Computed values

Be5Te3Se2 (space group I-4m2) / r2SCAN meta-GGA / r2SCAN Boltzmann-transport lattice thermal conductivity κl along the best-conducting direction at room temperature 41.70 W/m·K / lattice thermal conductivity enhancement on isotopic purification at room temperature (r2SCAN) 36.41 %
PbAl2O4 (space group Ama2) / r2SCAN meta-GGA / volumetric mass density 5.42 g/cm3 / decomposition energy (negative if stable) 6 meV atom⁻¹ / cohesive energy 5.77 eV per atom; vs measured: PbAl2O4 (P21): density 5640 kg/m³
LaMgCu (space group P-62m) / r2SCAN meta-GGA / compression modulus 50 GPa
TaNiPt2 (space group I4/mmm) / r2SCAN meta-GGA / current spin polarization P (majority minus minority) 0.00 % / smallest unscreened plasma frequency for any polarisation direction 4.39 eV / highest Drude plasma frequency along any direction 4.91 eV / product of bulk resistivity and electron mean free path 13.2 10⁻¹⁶ Ω m² / ρλ along the best axis 11.1 10⁻¹⁶ Ω m² / highest ρλ among the transport axes 14.6 10⁻¹⁶ Ω m²
Hf2ZrSi2 (space group Cmmm), spin-orbit: if heavy / Eliashberg theory (on r2SCAN's linear response, with PBEsol's spin-orbit correction) / ξ_clean (r²SCAN, incl. spin-orbit coupling correction, if any) 1932 nm / electron–phonon coupling constant times mean square phonon energy (r2SCAN, including any spin–orbit correction) 201 meV²
Al2MoO6 (space group P42/mnm) / r2SCAN+U / magnetic moment 0.00 μB/atom
Nb2O2(Se2O5)(SeO3)2 (space group P1) / r2SCAN+rVV10 / compression modulus 43 GPa
CrAl3 (space group Pm-3m) / r2SCAN meta-GGA / modulus of rigidity (G) 78 GPa / elastic modulus (E) 188 GPa
TaRhGa (space group P-62m) / r2SCAN meta-GGA / atomic volume 15.2 Å^3/atom
ZnMnTi2O6 (space group R3) / r2SCAN+U / magnetic moment 0.00 μB/atom
Th3B2C3 (space group P2/m) / r2SCAN meta-GGA / compression modulus 126 GPa
Mg2InN (space group P63/mmc) / Boltzmann equation in r2SCAN (remark: without scattering by electrons; metallic, and in good metals electrons carry most of the heat; the lattice part leaves out scattering by electrons, so may be too high) / electronic part of the thermal conductivity (WF law, r2SCAN, 300 K) 18.00 W/m·K / ratio of maximum to minimum directional lattice thermal conductivity at room temperature from the Boltzmann transport equation with the r2SCAN functional 4.85 / lowest directional κL at room temperature (r2SCAN, phonon BTE) 1.85 W/m·K / average lattice thermal conductivity at room temperature (r2SCAN) 6.61 W/m·K